Calculated properties

r²SCAN predicts that CaSiCl6 (R-3) (remark: doubtful) has a directional harmonic mean hole mass ⟨1/mh*⟩⁻¹ of 4.356 m_e. r²SCAN predicts that MgW5Se8 (F-43m) (remark: doubtful: the gap is so narrow that the bands may be inverted) has a directional harmonic mean hole mass ⟨1/mh*⟩⁻¹ of 1.382 m_e. PBEsol gives dolomite-type MgCdC2O6 (remark: doubtful) a directional harmonic mean hole mass ⟨1/mh*⟩⁻¹ of 2.693 m_e. LDA predicts that Hf3ZrS7Se (P3m1) has a directional harmonic mean hole mass ⟨1/mh*⟩⁻¹ of 0.269 m_e. PBEsol predicts that Be2Si2PAs3 (C2) has a directional harmonic mean hole mass ⟨1/mh*⟩⁻¹ of 0.254 m_e and a median of the energy distribution of optical transitions of 4.395 eV. r²SCAN predicts that Ba2OHI (P-1) (P-1 order with 57% unlike pairs) has a directional harmonic mean hole mass ⟨1/mh*⟩⁻¹ of 3.351 m_e and an E − E(C2/m ordering) of 1.100 meV per atom. r²SCAN gives HfTiPtS6 (Cm) a directional harmonic mean hole mass ⟨1/mh*⟩⁻¹ of 1.057 m_e. GAM gives LiSeAsS (Cm) (remark: doubtful) a directional harmonic mean hole mass ⟨1/mh*⟩⁻¹ of 0.174 m_e. optB88-vdW predicts that YAgSSe (P21) (at 4 GPa) has a directional harmonic mean hole mass ⟨1/mh*⟩⁻¹ of 0.515 m_e. LDA gives RbCaCO3F (P-6m2) (remark: doubtful) a directional harmonic mean hole mass ⟨1/mh*⟩⁻¹ of 1.441 m_e. vdW-DF-C09 predicts that BiAlO3 (R3c) (on the lattice of BiFeO3) has a directional harmonic mean hole mass ⟨1/mh*⟩⁻¹ of 2.304 m_e. r²SCAN predicts that InAl5P6 (C222) has a directional harmonic mean hole mass ⟨1/mh*⟩⁻¹ of 0.354 m_e. PBEsol predicts that M-type LuTaO4 (C2/c) has a directional harmonic mean hole mass ⟨1/mh*⟩⁻¹ of 1.788 m_e. PBEsol gives γ-WO3 (+0.5% biaxial strain in the (010) plane) (remark: doubtful) a directional harmonic mean hole mass ⟨1/mh*⟩⁻¹ of 1.909 m_e. HSE06 gives InTlF6 (R-3) (on the lattice of InRhF6) (remark: doubtful) a directional harmonic mean hole mass ⟨1/mh*⟩⁻¹ of 1.875 m_e. PBEsol+D3 gives a two-dimensional crystal of Sn3S4Se2 (+0.75% biaxial strain in its plane) a directional harmonic mean hole mass ⟨1/mh*⟩⁻¹ of 0.411 m_e.